DFT results

crystal & system & method & result \\
\hline
α-SiO$_{2}$(0001) (quartz) bearing 9.7 geminal Si-OH groups per nm² & ordered monolayer of the aminosilane C11H19NSi (O-H* + R-SiMe2(NMe2) → O-SiMe2R* + HNMe2, R = benzyl), 1.95 molecules/nm², 2 per cell & rev-vdW-DF2 & mean number of bonds to the surface 1 per molecule; mean bond length from the molecule's Si to the surface's O 1.71 Å \\
bare Ta(110) & ordered monolayer of the phosphonic acid C12H27O3P (R-PO(OH)2 → RPO3H* + ½ H2, R = dodecyl), 5.21 molecules per nm², 2 per cell & rev-vdW-DF2 & mean number of bonds to the surface 3 per molecule \\